crystal & symmetry & system & theory & remark & result \\
\hline
α-quartz SiO2 & P3221 & Hf on Si's site next to a vacancy of O, charge +1, spin 1/2, about C1 symmetry, nucleus: Hf with 3 O at 1.88 Å, part of the defect, 3.02 Å from the atom with the most spin & HSE06 & this charge is never the stable one & spin-up minus spin-down electron count in the atom's Voronoi cell 0.286 electrons; l = 0 projected spin population in the atom's PAW sphere 0.009 electrons; PAW-sphere p spin population of the atom 0.015 electrons; N_d↑ − N_d↓ in the atom's PAW sphere 0.088 electrons \\
fluorinated ZnO(10-10) in the wurtzite structure, 11.9×10¹⁴ F/cm² & - & reaction Zn(py)* + pyridine(g) → Zn(py)2* (py = pyridine) at a top Zn atom (originally bonded to 4 F and 1 O), cell area 1.34 nm² & RPBE//r2SCAN+rVV10 & not checked against measurements; a state may be metastable; the surface is metastable, as it has a lower form & ΔE_rxn for the ligand-uptake step -0.42 eV \\
Hf0.25Zr0.75O2 with the monoclinic P21/c structure and 3.12% cationic substitution by Ge & - & unstressed, disorder represented by a single Zr24Hf7GeO64 quasirandom cell & r2SCAN+rVV10 & - & mass density ρ 6.762 g/cm3; effective polar phonon wavenumber 348 cm-1 \\
c-Si & - & nitrogen–vacancy pair, charge 0, spin 1/2, about Cs symmetry, nucleus: Si with 3 Si at 2.33 to 2.34 Å, with the most spin & HSE06 & - & spin-up minus spin-down electron count in the atom's Voronoi cell 0.542 electrons; l = 0 projected spin population in the atom's PAW sphere 0.035 electrons; PAW-sphere p spin population of the atom 0.178 electrons; N_d↑ − N_d↓ in the atom's PAW sphere -0.002 electrons \\
a-In–Ga–Zn–O with cation ratio In:Ga:Zn = 1:1:4 & - & H atom (neighbours Zn at 1.67 Å (which has 4 O), Zn at 1.79 Å (4 O), Zn at 2.04 Å (4 O); nearest O at 2.36 and 2.39 Å) at an O vacancy holding one H (charge -1; as H on metal; the missing O was bonded to 1 In and 3 Zn; nearest metals Ga at 1.5 Å, In at 1.8 Å, Zn at 2.5 Å, Zn at 2.6 Å and Zn at 3.3 Å) & r2SCAN & such values missed their lab check, which had only other elements; a learned potential made the glass; metals trap two of the electrons, and in HSE06 such forms are almost never as stable as charge +1 & ²H QCC (C_Q) 0.052 MHz; asymmetry parameter η of the electric field gradient tensor 0.34 \\
Ge(100)-2×1 covered by OH and H (one each per dimer), same-side OH arrangement along the dimer row & - & reaction O-H* + MoO2Cl2 → O-MoO2Cl* + HCl (first ligand exchange), surface supercell of 1.28 nm² & HSE06-D3(BJ)//r2SCAN+rVV10 & r2SCAN+rVV10 missed its lab check on barriers & transition-state energy relative to the adsorbed state 0.74 eV; apparent barrier referenced to separated reactants -0.53 eV; reverse barrier from the adsorbed products 0.23 eV; max(E_j − E_i) over all states i and later states j of the reaction path, including the desorbed state 0.77 eV \\
rutile SnO2 & P42/mnm & F on O's site, charge +1, no free-carrier scattering, averaged over directions & HSE06 (partly with r2SCAN force constants) + T-matrix and Boltzmann transport & the same calculation in r2SCAN missed its lab check on dopants that give free carriers; the defect's scattering is probably a little low & lattice thermal conductivity at 300 K for a defect concentration of 1 × 10¹⁷ cm⁻³ 47.7 W m⁻¹ K⁻¹; phonon thermal conductivity at 300 K and a defect density of 1 × 10¹⁸ cm⁻³ 47.7 W m⁻¹ K⁻¹; κ_ph (T = 300 K, n_def = 1 × 10¹⁹ cm⁻³) 47.2 W m⁻¹ K⁻¹; κ_ph (T = 300 K, N_def = 1 × 10²⁰ cm⁻³) 43.5 W m⁻¹ K⁻¹; lattice part of the thermal conductivity at 300 K with 1 × 10²¹ defects per cm³ 28.5 W m⁻¹ K⁻¹ \\
anatase-phase TiO2 & - & (101) film biaxially strained by -2%, C2/m structure, indexed on the parent anatase cell, single domain, clamped at constant strain, 0 K & LDA & the same calculation in r2SCAN+rVV10 missed its lab check & minimum principal static relative permittivity 24.5; intermediate principal static dielectric constant 39.5; largest principal component of the total (electronic + ionic) static dielectric tensor 59.9 \\
the gas-phase reaction BH2N(C(CH3)(NCH(CH3)2))(CH(CH3)2) → CH3CH(CH3)NC(CH3)NC(CH3)CH3 + BH3 & - & - & optB88-vdW//PBE0-D3(BJ) & not checked against measurements & molar reaction enthalpy at 298 K 228.6 kJ mol⁻¹ \\
amorphous In-Zn-O with In:Zn = 1:3 & - & In atom (with a share of the trapped electrons; neighbours O at 2.09, 2.22, 2.25 and 2.47 Å; nearest metal Zn at 2.91 Å; 3.88 Å from the defect) at an O vacancy holding one H (charge -1; as H on metal; the missing O was bonded to 1 In and 3 Zn; nearest metals Zn at 2.0 Å, Zn at 2.1 Å, Zn at 2.4 Å, In at 2.5 Å and Zn at 3.1 Å) & LAK ΔSCF on r2SCAN geometries & not checked against measurements; a learned potential made the glass; it may ionize in a larger cell; metals trap two of the electrons, and in HSE06 such forms are almost never as stable as charge +1; includes a lasting rearrangement of the glass; without the cell's charged background, about 0.2 eV higher per unit of positive charge & In 3d XPS binding energy shift vs. the mean over In atoms in the defect-free film -0.71 eV \\
non-crystalline InGaZnO4 & - & 12 O atoms (those within 4 Å of the defect) at an O vacancy (charge 0; the missing O was bonded to 1 Ga and 2 Zn; nearest metals Zn at 1.6 Å, Ga at 1.7 Å, Zn at 1.8 Å, Zn at 2.7 Å and Zn at 3.3 Å) & r2SCAN & not checked against measurements; a learned potential made the glass & average initial-state O 1s core-level binding energy shift relative to the same atoms in the defect-free structure 0.02 eV \\
W & Im-3m, cubic & Co_W at the (112) CTB & r2SCAN & - & Bader charge of Co at the site nearest the fault plane -0.15 e; nearest-neighbour distance of Co at the site closest to the fault plane 2.711 Å; net atomic charge of Co from Bader analysis, far from the fault -0.10 e; d_NN(Co) far from the fault 2.736 Å; ΔV_rel at a site remote from the fault plane -3.4 Å^3 \\